When an O atom (bonded to 3 In and 1 Ga at 1.88 to 2.29 Å) in a-In-Ga-O (cation ratio In:Ga = 3:1) (no defects, quench #5) is calculated with HSE06 on r2SCAN geometries (remark: such values missed their lab check; a learned potential made the glass), the nuclear quadrupole coupling constant C_Q of ¹⁷O is 1.82 MHz.
When a shorted capacitor of polar (Pca21) Hf0.5Zr0.5O2 (111) between Pt(111) electrodes (6 cation planes thick, ordered alloy, fcc Pt strained to fit the film, abrupt single-domain model, polarization counted from cubic fluorite, with 1/2 O removed and 1/2 N added for each outermost cation at its top interface, polarized toward the top interface) is calculated with r2SCAN+rVV10 (remark: not checked against measurements; an electrode reconstructed), the polarization along the film normal for the mid-film structure at zero electric field, with respect to cubic fluorite is 29.9 μC cm⁻², the electric displacement at the centre of the film is 29.3 μC cm⁻² and the through-thickness strain in the middle of the film relative to bulk strained to the same in-plane lattice is 0.1 %.
We ran r2SCAN+rVV10 on AbbA CbA stacking of SnSSe (S-Sn-Se, bottom to top) on GaSe (registry given bottom first, anions in caps, strained to a shared lattice constant a) (remark: not checked against measurements) and found that its stacking energy relative to AbbA BaC is -2.07 meV per unit cell, its distance from the top atomic plane of the lower layer to the bottom atomic plane of the upper layer is 3.117 Å, its electrostatic potential difference (vacuum above minus vacuum below) is 213.7 mV, its rigid-layer shear mode frequency is 16.0 cm^-1, its rigid-layer compressional mode frequency is 26.1 cm^-1 and its electron transfer from the bottom layer to the top layer is 2.89 ×10¹² cm⁻².
We ran HISS on interstitial H in amorphous In-Ga-Zn oxide (In:Ga:Zn = 2:2:1) (remark: a learned potential made the glass; the activation energy is too high, to judge by measurements) and found that its spread (σ) between samples of the long-range migration energy barrier from the most stable site, charge +1 is 0.20 eV.
We ran r2SCAN on vacancy-assisted diffusion of substitutional Sc on Ca sites in fluorite CaF$_2$ (path: the lowest for long-range travel, charge -1) (remark: a rival form or path lies close; not checked against measurements) and found that its migration energy E$_m$ at ΔV/V$_0$ = -1.5% (hydrostatic) is 2.431 eV, its migration energy E$_m$ at ΔV/V$_0$ = +1.5% (hydrostatic) is 2.092 eV, its diffusion barrier with -2% equibiaxial strain applied in the (001) plane (most favourable orientation) is 2.469 eV, its diffusion barrier with +2% equibiaxial strain applied in the (001) plane (most favourable orientation) is 1.904 eV, its minimum hopping barrier among orientations at ε = -1% under uniaxial stress σ ∥ [110] is 2.241 eV and its minimum hopping barrier among orientations at ε = +1% under uniaxial stress σ ∥ [110] is 2.190 eV.
We ran harmonic transition-state theory on rev-vdW-DF2 on the reaction SiH3CH3* → CH3* + SiH3* on Ni/Si-terminated NiSi(111) precovered with 1.9 Me-amd per nm² (1.54 nm² cell, Me-amd: N,N'-dimethylacetamidinate) (remark: this method missed its lab check on clean surfaces' barriers; the layer rearranges into a higher form than its reference, and a lower one may exist; the barrier may be too high, as the path starts above the reactants' lowest state; the search may have missed a lower arrangement of the layer; only an estimate, as no saddle converged) and found that its log10 of the reverse rate coefficient in s⁻¹ per surface site at 300 °C, for unit coverages of the reacting species is -8.8.
When a Ga atom (neighbours O at 1.95, 1.95, 1.97, 1.97 and 2.08 Å; H at 1.74 Å; nearest metal In at 2.78 Å; 1.74 Å from the defect) at an O vacancy holding one H (charge -1; as H on metal; the missing O was bonded to 2 In and 1 Ga; nearest metals Ga at 1.8 Å, In at 2.0 Å, In at 2.4 Å, In at 3.4 Å and In at 3.5 Å) in a-In-Ga-O (cation ratio In:Ga = 2:1) is calculated with r2SCAN (remark: not checked against measurements; a learned potential made the glass; it may ionize in a larger cell; metals trap two of the electrons, and in HSE06 such forms are almost never as stable as charge +1; includes a lasting rearrangement of the glass; without the cell's charged background, about 0.2 eV higher per unit of positive charge; with the core hole its sign may differ), the Ga 1s binding energy shift without final-state effects, relative to the Ga average in the defect-free film is -0.12 eV and the defect-induced initial-state shift in the Ga 1s binding energy of the same atom is 0.59 eV.
When a bilayer of GaSe-type GaInS2 (S-Ga-In-S from the bottom) on HfSe2 in AbC CaaC stacking (registry given bottom first, anions in caps, strained to a shared lattice constant a) is calculated with LDA (remark: not checked against measurements), the energy relative to AbC AbbA stacking is 78.88 meV per unit cell, the distance from the top atomic plane of the lower layer to the bottom atomic plane of the upper layer is 3.602 Å and the electrostatic potential difference (vacuum above minus vacuum below) is -228.2 mV.
When one H2 molecule in silicon-rich hydrogenated amorphous silicon nitride (SiN:H) with 13% H (modelled as Si52N56H16) (at one cell's lowest site, centred 2.18 Å from the nearest atom of the undisturbed glass, closest contact H to H 2.05 Å) is calculated with rev-vdW-DF2 on r2SCAN+rVV10 geometries (remark: not checked against measurements; the glass is a bond-switching model), the solution energy (relative to the free gas, negative if bound) is -0.09 eV.
When a single Ir impurity in phosphosilicate glass at 1 P : 8 Si (charge state 0, averaged over the lowest-energy site in each cell) is calculated with r2SCAN (remark: the glass is a bond-switching model), the Bader partial charge of iridium is 0.10 e and the total magnetic moment is 1 μ_B.
We ran r2SCAN on a freestanding (100) thin film (t = 1.75 nm) of CoSi (space group P2$_1$3) (32-atomic-layer slab, both sides Co/Si-terminated and cleaved 0.87 Å above the next Co/Si plane, top side covered by an ordered H overlayer (5.2 atoms nm⁻²), at 300 K, current parallel to the less conductive in-plane <100> axis) (remark: not checked against measurements; magnetic here, unlike the bulk, perhaps spuriously; functionals differ widely on its moments) and found that its ballistic conductance normalised to width is 2.93 G₀/nm, its area-normalized ballistic conductance is 0.130 ×10¹⁵ S/m², its ballistic conductance per unit area relative to bulk is 1.97, its conductivity ratio σ/σ$_{bulk}$ assuming equal, constant relaxation times is 2.24, its percentage of ballistic conductance carried by majority-spin electrons is 57 % and its G$_{bal}$/G$_{bal}$,clean along the same crystal direction is 0.902.
We ran CCSD(T)//ωB97X-D3(BJ) on the gas-phase dissociative ionization e⁻ + AsH(OiPr)2 → As(OiPr)2 + H⁺ + 2 e⁻ (remark: not checked against measurements) and found that its thermodynamic threshold (T = 0 K) is 16.54 eV.
When $\mathrm{Ga_{i}}$ in AlNTi$_2$ (space group P6$_3$/mmc) is calculated with r2SCAN (remark: not checked against measurements), the Ga defect formation energy (reference: elemental bulk Ga) is 1.56 eV.
We ran transition-state theory on RPBE//r2SCAN+rVV10 on the reaction Si-H* + InMe3 → Si-InMe2* + CH4 (ligand exchange on a hydrogen-ended surface) on H-passivated Si(110) with a single H on every outermost Si atom (simulation cell of area 1.25 nm²) (remark: not checked against measurements) and found that its log10 of the gas-surface reaction rate per available site (s⁻¹) at a reactant partial pressure of 1 Torr and 100 °C is -22.1, its log10 of the gas-surface reaction rate per available site (s⁻¹) at a reactant partial pressure of 1 Torr and 200 °C is -17.4, its log10 of the gas-surface reaction rate per available site (s⁻¹) at a reactant partial pressure of 1 Torr and 300 °C is -14.3 and its log10 of the gas-surface reaction rate per available site (s⁻¹) at a reactant partial pressure of 1 Torr and 400 °C is -12.1.
When the $\mathrm{Lu_{Hf}}$-$\mathrm{Sn_{Hf}}$ complex in m-HfO$_2$ (charge -1, atom: Sn with 7 O at 2.00 to 2.52 Å, part of the defect) is calculated with HSE06 ΔSCF on r2SCAN geometries (remark: such values missed their lab check, which had only other elements), the Sn 3d binding energy minus that of tin substituting for hafnium in charge state 0 is -0.27 eV.
We ran DLPNO-CCSD(T)/CBS//B3LYP-D4 plus ωB97M-V/SMD solvation on the aqueous cleavage of the Si-N bond of SiF3-N(SiH3)2 (a cluster model of silicon nitride) by F⁻ (no further explicit waters, etchant at 1 mol/L, associative path) (remark: this method missed its lab check; no saddle was found, so a constrained structure stands in for it; in ωB97M-V/SMD it lies below a neighboring minimum, so is no barrier from that side; with so few waters the separated reactants lie too high, so the etchant seems too reactive) and found that its G(TS2) − G(separated reactants) for the Si–N bond-breaking step at 25 °C is 38.5 kJ/mol.